Calculated properties

IrO2 in P42/mnm, neutral B interstitial, 24-atom cell
functional: DFT (PBEsol)
density of states N(E) averaged over approximately EF ± 0.4 eV: 0.397 states/eV per atom

MoSeTe in P-3m1, freestanding sheet, 1 ML
functional: PBE+D3(BJ)
remark: doubtful
E_vac − E_CBM: 3.38 eV